Computed values

trigonal SnPt$_2$Se$_6$ (P-3m1, #164)
functional: rev-vdW-DF2
density of states N(E) averaged over approximately E$_F$ ± 0.2 eV: 0.172 states/eV per atom

tetragonal SnCdSe$_2$ (P4/mmm, #123), -1.2% uniaxial strain along [001]
functional: DFT (PBE)
density of states N(E) averaged over approximately E$_F$ ± 0.2 eV: 0.193 states/eV per atom
energy difference ΔE with respect to the unstrained lattice: 1.279 meV/atom
uniaxial normal stress (compression negative): -1.283 GPa